crystal & symmetry & method & remark & result \\
\hline
ordered K₀.₅Li₀.₅MgH₃ & P312, trigonal & DFT-HSE06 & - & computed Eg 4.4 eV \\
dysprosium(III) hydroxide (Dy(OH)₃) & P6₃/m, hexagonal & DFT-r2SCAN & 4f moments left out & magnetic moment per atom 0.0 Bohr magnetons per atom \\
YNbPd2Sn2 & I-42d & r2SCAN with spin-orbit coupling & - & r²SCAN spin-splitting energy ΔE at the VBM 15 meV; CB-edge spin splitting Δc from r2SCAN 5 meV; r²SCAN conduction-band-edge Rashba constant 0.20 eV Å; fraction of the CBM spin texture along a single axis (r2SCAN) 50 %; overall proportion of CBM spin polarization along one axis from r2SCAN 50 % \\
LuN & Fm-3m & G₀W₀@r2SCAN & - & computed difference between the direct and fundamental G0W0 band gaps without excitonic effects 0.72 eV \\